DFT results

PBE+D3(BJ) gives In₅GaSe₆ in Cm, no. 8 a ΔEf of -0.48 eV per atom.
HSE06@PBE predicts that the neutral oxygen vacancy (V_O) in α-NaAlO₂ (28-atom supercell, +1.2% in-plane biaxial strain, (0001)-oriented in the ordered crystal's frame) has a calculated largest gap near EF of 3.720 eV and a calculated occupied-unoccupied gap of 3.720 eV.